{"formula": "Co3Si", "sg": "Pm-3m", "case": "under biaxial strain of +1.5% in the (111) plane", "xc": "r2SCAN", "remark": "doubtful: the run may have ended in a false, metastable or unconverged electronic or spin state", "net magnetic moment [μB per atom]": 1.06}
{"formula": "MoRu2Ni2", "sg": "I4mm", "case": "shear strain of +1.5% between the [001] and [110] directions", "xc": "PET-OMat-S (machine-learned potential)", "energy relative to the unstrained cell [meV/atom]": 1.468, "shear stress [GPa]": 2.383}
{"formula": "Ta2NbRh9", "sg": "P-3m1", "xc": "r2SCAN+rVV10", "formation energy [eV per atom]": -0.63}
{"formula": "IrNiSb", "sg": "P4/nmm", "xc": "PBEsol", "remark": "without LO-TO splitting", "highest zone-center phonon frequency [cm⁻¹]": 256}
{"formula": "Cd4Hg2STe5", "sg": "P3m1", "case": "under biaxial strain of +1% in the (0001) plane", "xc": "PBEsol", "lowest optical phonon at the zone centre (negative if imaginary) [cm⁻¹]": 14.98}
{"formula": "BaSrC4", "sg": "P-1", "xc": "HSE06", "remark": "doubtful: it includes the strain energy of another functional's geometry", "energy of mixing from BaC2 and SrC2 in the C2/c structure [meV/atom]": 0.991}
{"formula": "In2SiGeO6", "sg": "P31m", "xc": "HSE06", "volume [Å³ per atom]": 14.1}
{"formula": "Re3Si4", "sg": "I4/mmm", "xc": "r2SCAN-L", "volume [Å³ per atom]": 13.1}
{"formula": "V3PdN", "sg": "Pm-3m", "xc": "HSE06", "formation energy [eV per atom]": -0.67}
{"formula": "Tl3Ga3SeS2Te3", "sg": "P1", "case": "under an applied pressure of 2 GPa", "xc": "rVV10", "remark": "without LO-TO splitting", "highest zone-center phonon frequency [cm⁻¹]": 315}
{"formula": "InGaAl4As6", "sg": "P3m1", "xc": "PBEsol+D3(BJ)", "calculated smallest direct gap [eV]": 0.655}
{"formula": "SrZnTeO5", "sg": "C2/c", "xc": "HISS", "lowest optical phonon at the zone centre (negative if imaginary) [cm⁻¹]": 65.17}
{"formula": "Au2Bi2O2SSe", "sg": "P4mm", "xc": "BEEF-vdW", "calculated band gap [eV]": 0.21}
{"formula": "BaPtZn2", "sg": "R-3m", "xc": "r2SCAN+SOC", "formation energy [eV per atom]": -0.57}
{"formula": "cubic BaZrO3", "case": "ε = +2% along [001], all other strain components zero", "xc": "r2SCAN", "lowest optical phonon at the zone centre (negative if imaginary) [cm⁻¹]": 77.86, "mean electronic relative permittivity": 4.482, "long-wavelength refractive index (mean over directions)": 2.117, "birefringence (extraordinary less ordinary index)": -0.007, "measured": "unstrained BaZrO3 (Pm-3m): electronic permittivity 4"}
{"formula": "WRuN2", "sg": "P3m1", "xc": "PET-MAD-S 1.6 (machine-learned potential)", "remark": "doubtful: it relaxed to a cell whose proportions differ from the given one's by over 8%", "formation energy [eV per atom]": -0.01}
{"formula": "SbTaO4", "sg": "I41/a", "xc": "HISS", "lowest optical phonon at the zone centre (negative if imaginary) [cm⁻¹]": -135.2}
{"formula": "orthorhombic CsPbBr3", "sg": "Pnma", "case": "ε = +1.6% along [001], all other strain components zero", "xc": "vdW-DF3-opt2", "energy relative to the unstrained cell [meV/atom]": 0.765, "uniaxial stress, positive in tension [GPa]": 0.414}
{"formula": "MgSb2F8", "sg": "C2/m", "xc": "r2SCAN+D3(BJ)", "lattice constant a [Å]": 9.182, "lattice constant b [Å]": 6.895, "lattice constant c [Å]": 5.114, "density [g/cm³]": 4.502, "mean distance to the nearest neighbour [Å]": 1.990, "β of the conventional cell [°]": 107.0}
{"formula": "MgIr2ZnGa2", "sg": "P-3m1", "xc": "PET-MAD-S 1.6 (machine-learned potential)", "remark": "without LO-TO splitting", "highest zone-center phonon frequency [cm⁻¹]": 324}
{"formula": "CdGe3C2", "sg": "P3m1", "case": "at 5 GPa", "xc": "HSE06", "calculated band gap [eV]": 0.00}
{"formula": "Ta5Nb", "sg": "Cmmm", "xc": "PET-OMat-S (machine-learned potential)", "formation energy [eV per atom]": 0.00}
{"formula": "InAl4P4Sb", "sg": "R3m", "xc": "optB86b-vdW", "calculated smallest direct gap [eV]": 0.713}
{"formula": "Ca2Hf3O8", "sg": "C2/m", "xc": "PBEsol", "bulk modulus [GPa]": 123}
{"formula": "SrAl2HfO6", "sg": "R3", "xc": "HISS", "calculated band gap [eV]": 7.42}
{"formula": "Mg2Si2P3Bi", "sg": "C2", "xc": "PBEsol", "remark": "doubtful", "static dielectric constant": 14.8}
{"formula": "hcp Ru", "sg": "P63/mmc", "xc": "PET-OMAD-S (machine-learned potential)", "bulk modulus [GPa]": 326, "measured": "bulk modulus 320.8 GPa (hcp)"}
{"formula": "SrHfSi2O7", "sg": "Cmcm", "xc": "r2SCAN", "lowest optical phonon at the zone centre (negative if imaginary) [cm⁻¹]": 62.12, "mean electronic relative permittivity": 3.005, "long-wavelength refractive index (mean over directions)": 1.734}
{"formula": "MgZn7S8", "sg": "P3m1", "xc": "PBEsol", "elastic constant C33 [GPa]": 138.6, "elastic constant C44 [GPa]": 26.13, "highest zone-centre vibration of the computed cell [cm⁻¹]": 367.9, "Poisson's ratio (Hill average)": 0.320, "longitudinal speed of sound in a polycrystal [km/s]": 5.460, "transverse speed of sound in a polycrystal [km/s]": 2.810}
{"formula": "Ba5OSe4", "sg": "Immm", "xc": "PBEsol", "mean electron effective mass [electron masses]": 0.55}
{"formula": "MgSe", "sg": "R3m", "xc": "PBEsol", "volume [Å³ per atom]": 26.2}
{"formula": "KHg2InSe4", "sg": "I222", "case": "shear strain of +1.5% between the [100] and [010] directions", "xc": "PBEsol", "energy relative to the unstrained cell [meV/atom]": 0.282, "shear stress [GPa]": 0.201}